{"formula": "InGaZnO4 (amorphous)", "case": "O atom (neighbours Ga at 1.87 Å (which has 4 O), Zn at 1.90 Å (4 O), In at 2.10 Å (5 O)), defect-free, quenched sample 2", "xc": "LAK ΔSCF on r2SCAN geometries", "remark": "not checked against measurements; a learned potential made the glass", "O 1s BE shift vs. mean O BE of the defect-free film [eV]": -0.07}